Simulation summary

Within r2SCAN+rVV10, a C atom (bonded to N and 3 C; one of 2 alike) of intact adsorbed Mo(NtBu)2(NMe2)2 on SiO2 (amorphous, 4.1 surface F per nm²) (coverage 0.69 per nm²) (remark: one small patch, and a learned potential made the glass; the surface is metastable, as it has a lower form) is found to have a C–N bond length of 1.44 angstrom, a minimum bond distance r_min(C–C) of 1.53 angstrom, a longest C–C bond length of 1.54 angstrom and a height along the surface normal, measured from the adsorbate-free slab's topmost heavy atom of 1.7 angstrom.